{"formula": "an O vacancy in amorphous In-Ga-Zn oxide (In:Ga:Zn = 3:2:1)", "case": "mean over samples", "xc": "HSE06 + transition-state theory with r²SCAN prefactors", "remark": "a learned potential made the glass; not checked against measurements", "activation energy of the defect's diffusivity (charge +2, 100 to 400 °C) [eV]": 1.36}
{"formula": "O vacancy in amorphous In–Ga–Zn–O with a cation ratio In:Ga:Zn of 3:1:1", "case": "168-atom sample no. 6", "xc": "DD-PBE0 + transition-state theory with r²SCAN prefactors", "remark": "a learned potential made the glass; not checked against measurements", "activation energy of the defect's diffusivity (charge +2, 100 to 400 °C) [eV]": 1.80, "log10 of the diffusivity's Arrhenius prefactor in cm²/s (charge +2, 100 to 400 °C)": 0.7}
{"formula": "O-vacancy defect in an a-Ga-Zn-O film composition of Ga:Zn = 1:5 (atomic)", "case": "150-atom sample no. 5", "xc": "DD-PBE0 + transition-state theory with r²SCAN prefactors", "remark": "a learned potential made the glass; not checked against measurements", "activation energy of the defect's diffusivity (charge +2, 100 to 400 °C) [eV]": 1.49, "log10 of the diffusivity's Arrhenius prefactor in cm²/s (charge +2, 100 to 400 °C)": -1.4}
{"formula": "an O vacancy in amorphous In-Ga-Zn oxide (In:Ga:Zn = 1:1:4)", "case": "mean over samples", "xc": "HSE06 (relaxed in HSE06) + transition-state theory with r²SCAN prefactors", "remark": "a learned potential made the glass; not checked against measurements", "activation energy of the defect's diffusivity (charge +2, 100 to 400 °C) [eV]": 1.54}
{"formula": "amorphous InGaZnO4 with an O vacancy", "case": "168-atom sample no. 8", "xc": "HISS + transition-state theory with r²SCAN prefactors", "remark": "a learned potential made the glass; not checked against measurements; corrected for the glass's own relaxation; a lower path may be missing", "activation energy of the defect's diffusivity (charge +2, 100 to 400 °C) [eV]": 1.76, "log10 of the diffusivity's Arrhenius prefactor in cm²/s (charge +2, 100 to 400 °C)": -0.8}
{"formula": "O vacancy in amorphous In–Ga–Zn–O with a cation ratio In:Ga:Zn of 1:3:6", "case": "mean over samples", "xc": "HSE06 + transition-state theory with r²SCAN prefactors", "remark": "a learned potential made the glass; not checked against measurements", "activation energy of the defect's diffusivity (charge +2, 100 to 400 °C) [eV]": 1.50}
{"formula": "amorphous indium gallium oxide (In:Ga = 2:1 in atomic ratio) with interstitial hydrogen", "case": "180-atom sample no. 1", "xc": "HISS + transition-state theory with r²SCAN prefactors", "remark": "a learned potential made the glass; the activation energy is too high, to judge by measurements", "activation energy of the defect's diffusivity (charge +1, 100 to 400 °C) [eV]": 1.26, "log10 of the diffusivity's Arrhenius prefactor in cm²/s (charge +1, 100 to 400 °C)": -1.4}
{"formula": "O vacancy in amorphous In–Ga–Zn–O with a cation ratio In:Ga:Zn of 1:1:2", "case": "162-atom sample no. 7", "xc": "HSE06 + transition-state theory with r²SCAN prefactors", "remark": "a learned potential made the glass; not checked against measurements; corrected for the glass's own relaxation", "activation energy of the defect's diffusivity (charge +2, 100 to 400 °C) [eV]": 1.46, "log10 of the diffusivity's Arrhenius prefactor in cm²/s (charge +2, 100 to 400 °C)": -1.5}
{"formula": "an O vacancy in amorphous In-Ga oxide (In:Ga = 1:1)", "case": "180-atom sample no. 5", "xc": "HISS + transition-state theory with r²SCAN prefactors", "remark": "a learned potential made the glass; not checked against measurements", "activation energy of the defect's diffusivity (charge +2, 100 to 400 °C) [eV]": 0.95, "log10 of the diffusivity's Arrhenius prefactor in cm²/s (charge +2, 100 to 400 °C)": -2.3}
{"formula": "amorphous indium gallium oxide (In:Ga = 3:1 in atomic ratio) with interstitial hydrogen", "case": "180-atom sample no. 2", "xc": "r²SCAN + transition-state theory", "remark": "a learned potential made the glass; the activation energy is too high, to judge by measurements", "activation energy of the defect's diffusivity (charge +1, 100 to 400 °C) [eV]": 1.19, "log10 of the diffusivity's Arrhenius prefactor in cm²/s (charge +1, 100 to 400 °C)": -3.0}
{"formula": "O vacancy in amorphous In–Ga–Zn–O with a cation ratio In:Ga:Zn of 1:2:1", "case": "171-atom sample no. 4", "xc": "HSE06 + transition-state theory with r²SCAN prefactors", "remark": "a learned potential made the glass; not checked against measurements; corrected for the glass's own relaxation", "activation energy of the defect's diffusivity (charge +2, 100 to 400 °C) [eV]": 1.90, "log10 of the diffusivity's Arrhenius prefactor in cm²/s (charge +2, 100 to 400 °C)": -1.5}
{"formula": "interstitial H in amorphous In-Ga-Zn-O with an In:Ga:Zn atomic ratio of 3:1:2", "case": "168-atom sample no. 5", "xc": "HISS + transition-state theory with r²SCAN prefactors", "remark": "a learned potential made the glass; the activation energy is too high, to judge by measurements", "activation energy of the defect's diffusivity (charge +1, 100 to 400 °C) [eV]": 1.19, "log10 of the diffusivity's Arrhenius prefactor in cm²/s (charge +1, 100 to 400 °C)": -1.4}
{"formula": "O-vacancy defect in an a-Ga-Zn-O film composition of Ga:Zn = 5:1 (atomic)", "case": "174-atom sample no. 3", "xc": "r²SCAN + transition-state theory", "remark": "a learned potential made the glass; not checked against measurements; corrected for the glass's own relaxation", "activation energy of the defect's diffusivity (charge +2, 100 to 400 °C) [eV]": 1.49, "log10 of the diffusivity's Arrhenius prefactor in cm²/s (charge +2, 100 to 400 °C)": -1.4}
{"formula": "amorphous indium zinc oxide (In:Zn = 2:1 in atomic ratio) with interstitial hydrogen", "case": "168-atom sample no. 6", "xc": "r²SCAN + transition-state theory", "remark": "a learned potential made the glass; the activation energy is too high, to judge by measurements", "activation energy of the defect's diffusivity (charge +1, 100 to 400 °C) [eV]": 1.00, "log10 of the diffusivity's Arrhenius prefactor in cm²/s (charge +1, 100 to 400 °C)": -1.7}
{"formula": "interstitial H in amorphous In-Ga-Zn-O with an In:Ga:Zn atomic ratio of 4:1:1", "case": "174-atom sample no. 4", "xc": "r²SCAN + transition-state theory", "remark": "a learned potential made the glass; the activation energy is too high, to judge by measurements", "activation energy of the defect's diffusivity (charge +1, 100 to 400 °C) [eV]": 1.39, "log10 of the diffusivity's Arrhenius prefactor in cm²/s (charge +1, 100 to 400 °C)": -0.7}
{"formula": "amorphous indium gallium oxide (In:Ga = 1:5 in atomic ratio) with interstitial hydrogen", "case": "180-atom sample no. 8", "xc": "HSE06 + transition-state theory with r²SCAN prefactors", "remark": "a learned potential made the glass; the activation energy is too high, to judge by measurements", "activation energy of the defect's diffusivity (charge +1, 100 to 400 °C) [eV]": 1.30, "log10 of the diffusivity's Arrhenius prefactor in cm²/s (charge +1, 100 to 400 °C)": -0.7}